an O vacancy near the interface of amorphous SiO2 on amorphous InGaZnO4 (model 2), 5.2 Å into the amorphous InGaZnO4 from interface 1, at a site bonded to 1 Ga + 1 In + 2 Zn / HISS (remark: one site in one model; a metastable level in HSE06; the glass itself may hold the carrier; not converged with the cell's size; the same calculation in HSE06 missed its lab check) / (+1/0) charge transition level above the VBM of amorphous InGaZnO4: 2.66 eV
N_O near the a-Al2O3/a-InGaZnO4 interface, distance from interface 1 into the amorphous InGaZnO4: 0.2 Å / HSE (remark: one site in one model; a metastable level; the glass itself may hold the carrier; this method missed its lab check) / (+1/0) charge transition level above the VBM of amorphous InGaZnO4: 2.02 eV / (0/-1) charge transition level above the VBM of amorphous InGaZnO4: 2.21 eV